DFT results

Task: estimate the ωB97X-D3(BJ) result for gaseous TiCpMe3⁺ (doublet, rearranged, cation of: (cyclopentadienyl)trimethyltitanium).
Answer: Hirshfeld charge on the Ti atom 0.44 e and Hirshfeld spin population on the Ti atom 0.91

Q: What does r2SCAN+rVV10 give for a Pca2_1 ZrO₂ (011) slab in vacuum (8 cation layers) (polar c axis, 1×2 supercell, 1 F⁻ adsorbed on the positive surface and as many O replaced by F on the negative surface per 76 Å² cell) (remark: not checked against measurements; it may have no barrier to the lower form; only metastable)?
A: The mean bond length in cation layer 7 (counted from the polarization's positive face) is 2.137 Å and the mean bond length in cation layer 8 (counted from the polarization's positive face) is 2.072 Å.

Q: What does r2SCAN meta-GGA give for the metal atom (of those within 4 Å) whose 1s level changes most at interstitial H (charge +1) in In-Ga-Zn oxide (amorphous, 3:2:1 metal atomic ratio) (remark: such values missed their lab check, which had only other elements; a learned potential made the glass; some sites include a lasting rearrangement of the glass)?
A: The size of the quadrupole coupling C_Q of ¹¹⁵In (mean over 4 sites where that is In) is 279 MHz, the size of the quadrupole coupling C_Q of ¹¹⁵In (lowest of 4 sites where that is In) is 108 MHz, the size of the quadrupole coupling C_Q of ¹¹⁵In (highest of 4 sites where that is In) is 366 MHz and the scatter (1σ) of the size of the quadrupole coupling C_Q of ¹¹⁵In (over 4 sites where that is In) is 118 MHz.

Q: What does CCSD(T)//ωB97X-D3(BJ) give for the electron-attachment-induced fragmentation of vapor-phase TiCl₂(OH) into TiCl(OH)⁻ and neutral Cl (remark: not checked against measurements)?
A: The thermochemical threshold energy at 0 K is 3.87 eV.

Task: estimate the r2SCAN+rVV10//rev-vdW-DF2 result for the reaction CN* → C* + N* on Ru/Si-terminated CsCl-type RuSi(110) (remark: the same calculation in rev-vdW-DF2 missed its lab check).
Answer: activation barrier from the adsorbed reactant 2.19 eV

Task: estimate the CCSD(T)//ωB97X-D3(BJ) result for the gas-phase dissociative ionization e⁻ + WO2F2 → WO2F⁺ + F + 2 e⁻ (remark: not checked against measurements).
Answer: thermochemical threshold energy at 0 K 15.73 eV

Task: estimate the DFT (PBEsol) result for randomly distributed N interstitials in AlRh (space group Pm3̄m) (11.8 for every 100 atomic sites of the perfect crystal) (remark: a cell changed shape, which a film might not allow; not fully relaxed).
Answer: shortest distance from N to the nearest N 2.56 Å, shortest distance from N to the nearest Al 1.79 Å, shortest distance from N to the nearest Rh 1.98 Å, shortest distance from Al to the nearest Al 2.64 Å, shortest distance from Al to the nearest Rh 2.36 Å and shortest distance from Rh to the nearest Rh 2.63 Å

Task: estimate the r2SCAN with semicore states result for an O atom (bonded to 1 In, 2 Ga and 1 Zn at 1.90 to 2.34 Å) in a-InGaZnO₄ obtained at a quenching rate of 3 K ps⁻¹ (melt-quench model no. 7, without defects) (remark: such values missed their lab check; a learned potential made the glass).
Answer: quadrupole coupling C_Q of ¹⁷O -0.81 MHz